DFT results

FrCsPtH2 in P4/mmm, 2 + 2 superlattice by PBEsol (remark: doubtful) -> harmonic average of the effective mass of holes over crystal directions 1.260 m_e
trigonal As2 Hf1 Rh2 in P-3m1 by MVS -> electronic density of states near the Fermi level (within about 0.4 eV) 0.507 states/eV per atom
orthorhombic ordered ScZr1.5Ti1.5P2 in Pmm2, 1 + 1 superlattice by r2SCAN -> theoretical band gap 0.00 eV
TiPd2Al in P63/mmc by PBEsol -> electronic density of states near the Fermi level (within about 0.4 eV) 0.667 states/eV per atom
orthorhombic Ag1 Au1 Ga2 S4 in P2221, 2 + 2 superlattice by r2SCAN -> electron band mass 0.18 m_e
tetragonal C1 Si1 Sn1 in I-4m2 by PET-OMat-S (machine-learned potential) -> E_form 0.59 eV per atom
SrNiRuSi2 in I-4m2 by PBEsol -> theoretical band gap 0.00 eV
tetragonal Si1 Ta2 in I4/mcm by r2SCAN+SOC -> theoretical band gap 0.00 eV [experimental value: band gap 0 eV (metallic, no gap)]